DFT results

Ta2N (space group P-31m), dilute Cr solute; DFT-r2SCAN; chromium heat of solution 1.03 eV; enthalpy of solution of Cr at saturation 1.03 eV; volume change per Cr solute atom -3.1 Å3
ordered Sn0.25Ge0.75 (space group P-4m2, tetragonal), dilute Cr solute; DFT-r2SCAN; chromium heat of solution 1.45 eV; enthalpy of solution of Cr at saturation 1.47 eV; volume change per Cr solute atom 0.3 Å3
β-niobium subcarbide, dilute Cr solute; DFT-r2SCAN; chromium heat of solution 1.21 eV; enthalpy of solution of Cr at saturation 1.21 eV; volume change per Cr solute atom -4.6 Å3
HfTi2C3 (space group Immm, orthorhombic), dilute Cr solute; DFT-r2SCAN; chromium heat of solution 0.52 eV; enthalpy of solution of Cr at saturation 0.52 eV; volume change per Cr solute atom -7.0 Å3
Ir3Si2 (space group P-3m1), dilute Cr solute; DFT-r2SCAN; chromium heat of solution 0.19 eV; enthalpy of solution of Cr at saturation 0.84 eV; volume change per Cr solute atom 1.8 Å3
Ta4SiC2 (space group Cmcm, orthorhombic), dilute Cr solute; DFT-PBEsol; chromium heat of solution 0.13 eV; enthalpy of solution of Cr at saturation 0.61 eV; volume change per Cr solute atom -5.1 Å3